{"compound": "α-MoSi₂", "space_group": "I4/mmm, tetragonal", "method": "r2SCAN + Boltzmann transport", "remark": "this method missed its lab check", "phonon-limited electrical resistivity along a at 295 K [μΩ-cm]": 18.1, "c-axis phonon-limited resistivity at 295 K [μΩ-cm]": 12.2, "ρph,avg at 295 K (average over directions) [μΩ-cm]": 15.6}
{"compound": "amorphous HfO₂ with 6.7 OH/nm²", "system": "H2O adsorbed on a full inhibitor layer of pyrrole (bound by pyrrole + OH* → C4H4N* + H2O; 3.3 per nm²), lateral cell area: 1.19 nm²", "method": "r2SCAN+rVV10", "remark": "this method missed its lab check on layers' densities and losses; one patch of a glass that a learned potential made", "adsorption energy for molecular (undissociated) adsorption, negative if favorable [eV]": -1.11}